Simulation summary

HSE06 hybrid DFT run on w-Al0.83Sc0.17N:La with La at 12.5% of cation sites, 0 GPa, Al34Sc8La6N48 quasirandom supercell, single configuration (remark: the same calculation in r2SCAN+rVV10 missed its lab check) finished: ε_∞ perpendicular to c = 5.01, ε_∞ parallel to c = 5.17
r2SCAN on r2SCAN+rVV10 geometries run on a free-standing (101) film of 4 cation layers cut from anatase (I41/amd) TiO2, 2×1 cell, with 1 H2O taken up on each face per 39 Å² cell (remark: not checked against measurements; sensitive to the arrangement of H) finished: magnitude of the vacuum-level step across the film = 0.00 eV
DFT (PBEsol) run on MoSi2 (I4/mmm), C11b structure, uniaxial strain perpendicular to (100), in-plane lattice parameters fixed finished: σ_true (tension, ε = 1.2%) = 4.85 GPa, σ_true (tension, ε = 3%) = 11.5 GPa, σ_true (tension, ε = 6%) = 21.1 GPa, σ_true (tension, ε = 9%) = 28.8 GPa, σ_true (tension, ε = 12%) = 35.0 GPa, σ_true (tension, ε = 15%) = 39.8 GPa
rev-vdW-DF2//r2SCAN+rVV10 run on HfF4(100) slab, reaction HfH4* → Hf vacancy + HfH4(g) at a top Hf atom (originally bonded to 6 F), 1.52 nm^2 surface supercell (remark: not checked against measurements) finished: energy required for desorption of the etch product = 3.78 eV
one-shot HSE06 on r2SCAN+rVV10 orbitals and geometries run on a free-standing (010) film of 4 cation layers cut from antipolar orthorhombic (Pbca) HfO2, indexed on a 10.0 × 5.2 × 5.0 Å cell, bare (remark: this method missed its lab check; it may have no barrier to the lower form; only metastable; the k-mesh can miss a band edge) finished: ionization energy (IE) from the bulk VBM to the mean vacuum level of the two faces = 9.98 eV
scalar-relativistic ωB97M-V run on an isolated pair of neutral Na and W atoms, lowest electronic state found, relative to the separate atoms (remark: not checked against measurements; lacks spin-orbit coupling, which matters here) finished: interaction potential at an internuclear distance of 1.5 Å = 12.81 eV, interaction potential at an internuclear distance of 1.6 Å = 8.847 eV, interaction potential at an internuclear distance of 1.8 Å = 3.951 eV, interaction potential at an internuclear distance of 2 Å = 1.419 eV, interaction potential at an internuclear distance of 2.2 Å = 0.032 eV, interaction potential at an internuclear distance of 2.4 Å = -0.715 eV
r2SCAN meta-GGA run on Ni2Si (Pnma), Cu(Ni) defect, Ni (4c), 1NN: Si, 2.32 Å (remark: not checked against measurements) finished: formation energy relative to the most stable Cu site in the extreme Ni-rich limit, where a native defect has zero formation energy = 1.01 eV, formation energy relative to the most stable Cu site in the extreme Si-rich limit, where a native defect has zero formation energy = 0.00 eV, formation energy relative to the most stable Cu site, at the midpoint of the chemical potential range = 0.00 eV
optB88-vdW//rev-vdW-DF2 run on Al(CH2CHCH2)(CH3)(a) → Al(CH3)(a) + CH2CHCH2(a), NiAl(110), Al/Ni termination (remark: the same calculation in rev-vdW-DF2 missed its lab check; no saddle was found on the path) finished: barrier along the proposed path, relative to the adsorbed reactant = 0.35 eV
PBE0-D3(BJ) run on gas-phase reaction SnMe(NMe2)3 + H2O → SnMe(NMe2)2(OH) + HNMe2 (remark: not checked against measurements) finished: reaction enthalpy at 298 K = -26.0 kJ/mol, reaction entropy change at 298 K, 1 bar = 34 J/(mol K)
r2SCAN meta-GGA run on wurtzite ZnO, (0001) film at -3% biaxial strain (remark: not checked against measurements) finished: v_L along c at constant D = 7.09 km s⁻¹
transition-state theory on rev-vdW-DF2//r2SCAN+rVV10 run on pristine Ru(0001), bis(ethylcyclopentadienyl)ruthenium adsorbed on a full inhibitor layer of 3-hexyne (bound by hexyne → C6H9* + ½ H2; 3.2 per nm²), less one molecule per cell,, simulation cell cross-section 1.57 nm² (remark: not checked against measurements; with estimated vibrations) finished: E_a(molecular desorption, 250 °C) in the Arrhenius rate law = 0.55 eV, log10 k_des (k_des in s⁻¹) for desorption of the intact molecule at 150 °C = 11.7, log10 k_des (k_des in s⁻¹) for desorption of the intact molecule at 250 °C = 13.0
RPBE//rev-vdW-DF2 run on Ti(N(CH3)2)4 adsorbed on Si-terminated C54-TiSi2(111) (remark: the same calculation in rev-vdW-DF2 missed its lab check) finished: binding energy to the surface (negative if bound) = 0.38 eV, formation energy (reference phases: Ti(s), CH4(g), NH3(g), H2(g)) = 8.10 eV
r2SCAN ΔSCF run on amorphous In-Zn oxide (In:Zn = 1:1), O atom (neighbours Zn at 1.92 Å (which has 4 O), Zn at 1.92 Å (4 O), In at 2.24 Å (5 O), In at 2.44 Å (6 O)), defect-free, quenched sample 2 (remark: not checked against measurements; a learned potential made the glass) finished: O 1s core-level binding energy shift relative to the O average in the defect-free film = 0.17 eV
r2SCAN on r2SCAN+rVV10 geometries run on a free-standing (001) film of 2 cation layers cut from tetragonal (P42/nmc) ZrO2, indexed on a 3.6 × 3.6 × 5.2 Å cell, with 2 H2O taken up on each face per 26 Å² cell (remark: not checked against measurements; the film left that phase as it relaxed, and what it became depends on the search) finished: surface excess energy per unit area relative to the parent crystal and gaseous H2O at 0 K, averaged over both sides = -0.201 J/m2, E − E_ref (ref.: bulk monoclinic P21/c with isolated H2O at 0 K) = -82.1 meV per cation
DFT (PBEsol) run on β-Si3N4, interstitial Mn (Mn(i)) diffusion, path: the lowest for long-range travel along one line, charge 0 (remark: the supercell may bias an open shell's anisotropy; not checked against measurements) finished: slope of migration energy vs. tensile biaxial strain in the (001) plane = -56 meV/%, min. dE_m/dε over orientations (uniaxial stress ∥ [100], tensile ε > 0) = -33 meV/%, max. dE_m/dε over orientations (uniaxial stress ∥ [100], tensile ε > 0) = 4 meV/%
r2SCAN meta-GGA run on amorphous ternary oxide containing indium and zinc in a mole ratio of 1 to 5, O atom (bonded to 1 In and 3 Zn; 3.54 Å from the defect) at interstitial H (charge +1; as a hydroxyl; nearest metals Zn at 2.4 Å, In at 2.8 Å, Zn at 2.8 Å, Zn at 2.8 Å and In at 2.9 Å) (remark: not checked against measurements; a learned potential made the glass; includes a lasting rearrangement of the glass; without the cell's charged background, about 0.2 eV higher per unit of positive charge; with the core hole its sign may differ) finished: initial-state ΔBE(O 1s) vs. the O mean in the defect-free film = 0.24 eV, O 1s binding energy shift in the initial-state approximation, relative to the same atom without the defect = 0.07 eV